First-principles data

crystal	case	method	remark	result
a 4-layer stack of GaSe in AbbA BccB CbbC BccB stacking	sites lettered from the bottom, anions in capitals	HSE06 on r2SCAN+rVV10 geometries	not checked against measurements	mean electrostatic potential at layer 2's atoms minus layer 1's (from the bottom) -7.9 mV; mean electrostatic potential at layer 3's atoms minus layer 2's (from the bottom) 1.1 mV; mean electrostatic potential at layer 4's atoms minus layer 3's (from the bottom) -8.5 mV
WS2, 6 layers, stacking sequence AbA/BcB/CaC/AbA/BcB/AbA	sites lettered from the bottom, anions in capitals	rev-vdW-DF2	not checked against measurements	mean electrostatic potential at layer 2's atoms minus layer 1's (from the bottom) -52.2 mV; mean electrostatic potential at layer 3's atoms minus layer 2's (from the bottom) -61.0 mV; mean electrostatic potential at layer 4's atoms minus layer 3's (from the bottom) -61.1 mV; mean electrostatic potential at layer 5's atoms minus layer 4's (from the bottom) -60.4 mV; mean electrostatic potential at layer 6's atoms minus layer 5's (from the bottom) 51.4 mV